First-principles data

* CrPd3Au4 in Immm: DFT-r2SCAN max. atomic-sphere spin moment m_s 3.59 μB